First-principles data

1. SiHOC(CH<sub>3</sub>)(CHC(CH<sub>3</sub>)(O))* → acac* + SiH* on Rh(100), acac: acetylacetonate: harmonic transition-state theory on RPBE//rev-vdW-DF2 (remark: the barrier may be too low, as DFT didn't follow the whole path) log10 of the forward rate constant in s⁻¹ at 200 °C 10.4, log10 of the forward rate constant in s⁻¹ at 300 °C 10.8, log10 of the forward rate constant in s⁻¹ at 400 °C 11.1, 300 °C reverse rate constant per site at unit coverages, log10(k/s⁻¹) 6.3
2. the reaction cyclo[CCCH2CH2CCHCH2CH]* → cyclo[CCCH2CH2CCCH2CH]* + H* on Ir(100): harmonic transition-state theory on rev-vdW-DF2 (remark: this method missed its lab check on barriers) log10 of the forward rate constant in s⁻¹ at 200 °C 12.2, log10 of the forward rate constant in s⁻¹ at 300 °C 12.4, log10 of the forward rate constant in s⁻¹ at 400 °C 12.5, 300 °C reverse rate constant per site at unit coverages, log10(k/s⁻¹) 6.3
3. reaction Ru(C6H6)(chd)* → Ru(chd)* + C6H6* on Ru(10-15) precovered with 5.9 O per nm², 1.69 nm² cell, chd: 1,3-cyclohexadiene: harmonic transition-state theory on RPBE//rev-vdW-DF2 (remark: the layer rearranges into a higher form than its reference, and a lower one may exist; an adsorbate's ring lies on the surface, and has nearly left its metal; the search may have missed a lower arrangement of the layer; may be too fast, as any rise to the separated fragments isn't counted) log10 of the forward rate constant in s⁻¹ at 200 °C 11.7, log10 of the forward rate constant in s⁻¹ at 300 °C 11.9, log10 of the forward rate constant in s⁻¹ at 400 °C 12.1
4. (CH<sub>3</sub>)<sub>3</sub>CN-elimination step of adsorbed Mo((CH<sub>3</sub>)<sub>3</sub>CN)2(N(CH<sub>3</sub>)<sub>2</sub>)2 on Mo(110) at an Si areal density of 11.4 nm⁻², yielding Mo((CH<sub>3</sub>)<sub>3</sub>CN)(N(CH<sub>3</sub>)<sub>2</sub>)2* and (CH<sub>3</sub>)<sub>3</sub>CN*, 1.75 nm² cell: harmonic transition-state theory on optB88-vdW//rev-vdW-DF2 (remark: the same calculation in rev-vdW-DF2 missed its lab check on clean surfaces' barriers; the surface itself rearranges; may be too fast, as any rise to the separated fragments isn't counted) log10 of the forward rate constant in s⁻¹ at 200 °C 4.0, log10 of the forward rate constant in s⁻¹ at 300 °C 5.6, log10 of the forward rate constant in s⁻¹ at 400 °C 6.8, base-10 logarithm of the reactive sticking coefficient at 300 °C 0.0
5. the reaction H2* + O* → OH* + H* on Al/Ru-terminated RuAl(110): harmonic transition-state theory on r2SCAN+rVV10//rev-vdW-DF2 (remark: the same calculation in rev-vdW-DF2 missed its lab check on barriers; DFT didn't follow the whole path; the slab's lower magnetic state isn't used) common logarithm of the rate constant of the forward reaction in s⁻¹ per site, at 200 °C and unit coverages -3.5, common logarithm of the rate constant of the forward reaction in s⁻¹ per site, at 300 °C and unit coverages -0.6, common logarithm of the rate constant of the forward reaction in s⁻¹ per site, at 400 °C and unit coverages 1.4, 300 °C reverse rate constant per site at unit coverages, log10(k/s⁻¹) 1.2
6. AlClI<sub>3</sub>* → AlI<sub>3</sub>* + Cl* on Al/Cu-terminated η2-CuAl(001) (axes b < c < a): harmonic transition-state theory on r2SCAN+rVV10//rev-vdW-DF2 (remark: the same calculation in rev-vdW-DF2 missed its lab check on barriers) log10 of the forward rate constant in s⁻¹ at 200 °C 12.1, log10 of the forward rate constant in s⁻¹ at 300 °C 12.2, log10 of the forward rate constant in s⁻¹ at 400 °C 12.2, 300 °C reverse rate constant per site at unit coverages, log10(k/s⁻¹) 11.3